{"compound": "Pt3Au", "space_group": "P4/mmm", "method": "DFT (PBEsol)", "resistivity from phonons at 300 K (in the basal plane) [μΩ cm]": 11.12, "resistivity from phonons at 300 K (along c) [μΩ cm]": 12.77, "electron-phonon coupling constant λ": 0.431, "electrons' mean free path at 300 K [nm]": 6.678}
{"compound": "Cu3Zn", "space_group": "P63/mmc", "method": "DFT (r2SCAN)", "resistivity from phonons at 300 K (in the basal plane) [μΩ cm]": 3.470, "resistivity from phonons at 300 K (along c) [μΩ cm]": 2.571, "electron-phonon coupling constant λ": 0.201, "electrons' mean free path at 300 K [nm]": 26.66}
{"compound": "Sc2SiSe", "space_group": "P4/mmm", "method": "DFT (PBEsol)", "resistivity from phonons at 300 K (in the basal plane) [μΩ cm]": 18.66, "resistivity from phonons at 300 K (along c) [μΩ cm]": 15.79, "electron-phonon coupling constant λ": 0.161, "electrons' mean free path at 300 K [nm]": 16.82}
{"compound": "YZrSnC", "space_group": "P-6m2", "method": "DFT (r2SCAN)", "resistivity from phonons at 300 K (in the basal plane) [μΩ cm]": 18.91, "resistivity from phonons at 300 K (along c) [μΩ cm]": 175.3, "electron-phonon coupling constant λ": 0.314, "electrons' mean free path at 300 K [nm]": 8.610}
{"compound": "Y2RuMg", "space_group": "P4/mmm", "method": "DFT (r2SCAN)", "resistivity from phonons at 300 K (in the basal plane) [μΩ cm]": 26.70, "resistivity from phonons at 300 K (along c) [μΩ cm]": 14.18, "electron-phonon coupling constant λ": 0.237, "electrons' mean free path at 300 K [nm]": 9.636}
{"compound": "Nb4V2Mo3", "space_group": "P-3m1", "method": "DFT (r2SCAN)", "resistivity from phonons at 300 K (in the basal plane) [μΩ cm]": 16.01, "resistivity from phonons at 300 K (along c) [μΩ cm]": 18.67, "electron-phonon coupling constant λ": 0.575, "electrons' mean free path at 300 K [nm]": 4.697}
{"compound": "YCu2Si", "space_group": "P63/mmc", "method": "DFT (r2SCAN)", "resistivity from phonons at 300 K (in the basal plane) [μΩ cm]": 20.21, "resistivity from phonons at 300 K (along c) [μΩ cm]": 61.86, "electron-phonon coupling constant λ": 0.750, "electrons' mean free path at 300 K [nm]": 6.669}
{"compound": "LaAl2Si2", "space_group": "P-3m1", "method": "DFT (PBEsol)", "resistivity from phonons at 300 K (in the basal plane) [μΩ cm]": 13.84, "resistivity from phonons at 300 K (along c) [μΩ cm]": 65.72, "electron-phonon coupling constant λ": 0.310, "electrons' mean free path at 300 K [nm]": 9.418}